Computed values

TaMoCuPt [Pmmm] was studied in MACE-MPA-0 (machine-learned potential), where its atomic volume equals 15.1 Å³/atom.

Zr2PdAu3 [P4mm] was studied in HSE, where its min. optical phonon freq. at Γ (imag. as negative) equals 66.54 cm^-1.

HfPd2Mg [P63/mmc] was studied in GGA-PBEsol, where its bulk modulus K equals 137 GPa.

Within GGA-PBEsol, MoVSi3Ge [#8] (+3% (100) biaxial strain) (remark: without LO-TO splitting) is found to have a highest-frequency Γ mode without LO–TO splitting of 399 cm^-1.

CuHg2BSe2S2 [Pmn21] was studied in SevenNet-l3i5 (machine-learned potential), where its Voigt–Reuss–Hill shear modulus equals 18.91 GPa, its aggregate Young's modulus Y (VRH) equals 51.31 GPa, its polycrystalline Poisson's ratio ν (Hill average) equals 0.356, its longitudinal wave speed cL in a polycrystal equals 3.577 km s⁻¹, its shear sound speed (polycrystalline) equals 1.689 km s⁻¹ and its elastic Debye temperature θD equals 202.4 K.

Within GGA-PBEsol, barium copper bismuth telluride (BaCuBiTe3) [#11] is found to have a length of lattice vector a of 9.496 Å, a unit cell dimension b of 4.394 Å, a c-axis lattice parameter of 9.571 Å, a mass per unit volume of 6.760 g/cm³, an average nearest-neighbor distance ⟨dNN⟩ of 2.920 Å and an interaxial angle β in the conventional cell of 102.8 deg.

Within HSE, ScNaAs2O7 [#5] is found to have a calculated band gap of 5.86 eV.

Sn3Ti2S7Se3 [#156] was studied in r2SCAN+D3(BJ), where its E_form equals -0.90 eV/atom.

Within GGA-PBEsol, intermetallic SrAg2GaSn [#44] is found to have a N(E) within ~0.2 eV of EF of 0.480 states/eV per atom, a Voigt–Reuss–Hill shear modulus of 23.37 GPa, an aggregate Young's modulus Y (VRH) of 62.34 GPa, a Drude ħω_p (rms average over x, y and z) of 4.925 eV, a direction-averaged resistivity scaling figure of merit (ρ0λ) of 14.53 10⁻¹⁶ Ω m² and a polycrystalline Poisson's ratio ν (Hill average) of 0.334.

ordered Hg0.8Mg0.2Se0.8Te0.2 [#44] was studied in GGA-PBEsol, where its Voigt–Reuss–Hill shear modulus equals 13.45 GPa, its aggregate Young's modulus Y (VRH) equals 36.88 GPa, its polycrystalline Poisson's ratio ν (Hill average) equals 0.371, its longitudinal wave speed cL in a polycrystal equals 3.033 km s⁻¹, its shear sound speed (polycrystalline) equals 1.372 km s⁻¹ and its elastic Debye temperature θD equals 149.0 K.

L12 Ir3Ti (external pressure of 20 GPa) was studied in r2SCAN+rVV10, where its N(E) within ~0.2 eV of EF equals 0.588 states/eV per atom and its ⟨vF⟩ equals 5.297 10⁵ m/s.

Within r²SCAN, indium mercury telluride (In2HgTe2) [#11] is found to have a N(E) within ~0.2 eV of EF of 0.352 states/eV per atom, a Voigt–Reuss–Hill shear modulus of 6.43 GPa, an aggregate Young's modulus Y (VRH) of 18.13 GPa, a polycrystalline Poisson's ratio ν (Hill average) of 0.409, a longitudinal wave speed cL in a polycrystal of 2.391 km s⁻¹ and a shear sound speed (polycrystalline) of 0.938 km s⁻¹.

Within r²SCAN, magnesium hafnium oxide (Mg2HfO4) [#12] is found to have a min. optical phonon freq. at Γ (imag. as negative) of 145.7 cm^-1, an average κL at room temperature of 14.20 W/m·K and an isotropic average of the lattice thermal conductivity tensor at room temperature in the absence of isotopic disorder of 14.31 W/m·K.

ordered NaInTe0.5Se1.5 [#5] (in the Ag2In2TeSe3 lattice) was studied in B1WC, where its calculated band gap equals 2.44 eV.

Within HSE, Ca4NAsTe [Cmcm] is found to have a calculated band gap of 1.52 eV.

beryllium zinc sulfide (BeZn3S4) [#115] was studied in LDA, where its directionally averaged hole effective mass (harmonic mean) equals 0.402 m_0.

Ti3WSSe7 [#156] was studied in r2SCAN+D3(BJ)-ATM+SOC, where its N(E) within ~0.4 eV of EF equals 0.339 states/eV per atom.

intermetallic W5Ag [#65] was studied in EAM (force field), where its Voigt–Reuss–Hill shear modulus equals 124.2 GPa, its aggregate Young's modulus Y (VRH) equals 320.6 GPa, its polycrystalline Poisson's ratio ν (Hill average) equals 0.290, its longitudinal wave speed cL in a polycrystal equals 4.930 km s⁻¹, its shear sound speed (polycrystalline) equals 2.681 km s⁻¹ and its elastic Debye temperature θD equals 350.1 K.

Mn2CaNP [#63] was studied in AM05 (remark: doubtful: it includes the strain energy of another functional's geometry), where its E_form equals -0.87 eV/atom.

Within HISS, CsRbGeCl4 [I4mm] is found to have a calculated band gap of 2.61 eV.

Within HSE, C49 HfSi2 (under biaxial strain of +1.5% in the (010) plane, other dimensions fixed) is found to have a calculated band gap of 0.00 eV. When unstrained HfSi2 (Cmcm) is measured, the band gap is 0 eV (metallic, no gap).

cesium bismuth oxide (Cs2Bi2O5) [#1] ([100] axis strained uniaxially by -0.75%) was studied in r²SCAN (remark: doubtful: this method may have relaxed the cell to another structure than the given one), where its calculated smallest valence-to-conduction band gap at the same k-point equals 2.539 eV.

Within HSE, cesium yttrium indium bromide (CsYIn2Br6) [#146] (in the CsLaIn2Br6 lattice) is found to have a min. optical phonon freq. at Γ (imag. as negative) of 26.97 cm^-1.

Within GGA-PBEsol, magnesium manganese oxide (Mg2Mn3O8) [#186] is found to have a calculated band gap of 0.65 eV.